First-principles data

Crystal & Functional & Remark & Result \\
\hline
I23 Bi12GeO20(100) on Pnma SrIn2O4(001) & r²SCAN+rVV10 & - & work of separation 1.19 J/m²; interface dipole potential step ΔV -0.70 eV \\
orthorhombic CaNb$_{2}$O$_{4}$(100)/orthorhombic BaTiO$_{3}$(010) interface & r²SCAN+rVV10 & - & work of separation 0.79 J/m²; interface dipole potential step ΔV -0.25 eV \\
antifluorite Li$_{2}$O(111)/orthorhombic Si$_{2}$N$_{2}$O(100) interface & r²SCAN+rVV10 & - & work of separation 0.31 J/m²; interface dipole potential step ΔV -0.21 eV \\
tetragonal TaP(001)/tetragonal CaMoO$_{4}$(001) interface & r²SCAN+rVV10 & this method failed a lab check: work of separation & work of separation 1.07 J/m² \\